Computed values

* rhombohedral NiY2SiO6 in R-3: DFT-PBEsol max. atomic spin moment ms 1.564 μ_B
* cubic CrAu3 in Pm-3m: DFT-r2SCAN (remark: doubtful) max. atomic spin moment ms 4.077 μ_B